First-principles data

Calculations on an N vacancy with added O near the interface of Al2O3 on GaN(0001) (6.2 Å into the GaN from interface 2, the N face, (000-1), of GaN against Al2O3) with DFT (r2SCAN) (remark: one site in one model; not checked against measurements) yield a passivation reaction energy relative to O2 molecules, with the Fermi level at GaN midgap (negative if exothermic) of -5.39 eV and a passivation reaction energy (negative if exothermic) from H2O, releasing H2 (Fermi level at mid-gap of GaN) of -2.90 eV. With DFT (r2SCAN), we obtain for a Si dangling bond (backed by three Si, a centre of the Pb family) with added O near the interface of Si4O5N2/Si(001) interface (0.9 Å into the Si from interface 1) (remark: one site in one model; the site was built around H, so may be tight; a lower structure may be missing; the passivant also bonds to other atoms; its rebonding leaves an atom further out short of a bond; not checked against measurements) a ΔE_rxn for passivation (ref. molecular O2, E_F at Si midgap, neg. = exothermic) of -3.73 eV and a passivation ΔE (exothermic negative) for reaction with H2O giving off H2, Fermi level at gap center of silicon of -1.24 eV. With HISS, we obtain for a Ga dangling bond (backed by three N) with added O near the interface of SiO2 on the polar faces of GaN (0.7 Å into the GaN from interface 1, the Ga face, (0001), of GaN against SiO2) (remark: one site in one model; the site was built around H, so may be tight; a lower structure may be missing; the passivant also bonds to other atoms; not checked against measurements) a passivation reaction energy relative to O2 molecules, with the Fermi level at GaN midgap (negative if exothermic) of -0.47 eV and a passivation reaction energy (negative if exothermic) from H2O, releasing H2 (Fermi level at mid-gap of GaN) of 2.29 eV. With DFT (r2SCAN), we obtain for an As vacancy plus O close to the interface between Al2O3 and the cation-terminated (001) face of In0.5Ga0.5As (2.0 Å into the In0.5Ga0.5As from interface 1, the upper cation-terminated (001) face of In0.5Ga0.5As against Al2O3) (remark: one site in one model; includes a wider rearrangement of the stack; not checked against measurements) a passivation reaction energy relative to O2 molecules, with the Fermi level at In0.5Ga0.5As midgap (negative if exothermic) of -3.24 eV and a passivation reaction energy (negative if exothermic) from H2O, releasing H2 (Fermi level at mid-gap of In0.5Ga0.5As) of -0.76 eV. With hybrid DFT (HSE06), we obtain for an arsenic vacancy with O added, close to the interface between Al2O3 and Ga-terminated GaAs(001) (1.7 Å into the GaAs from interface 1, the upper cation-terminated (001) face of GaAs against Al2O3) (remark: one site in one model; the defect moves or rebonds away from this site; includes a wider rearrangement of the stack; a lower state of another sort isn't counted; not checked against measurements) a passivation reaction energy relative to O2 molecules, with the Fermi level at GaAs midgap (negative if exothermic) of -3.07 eV and a passivation reaction energy (negative if exothermic) from H2O, releasing H2 (Fermi level at mid-gap of GaAs) of -0.46 eV.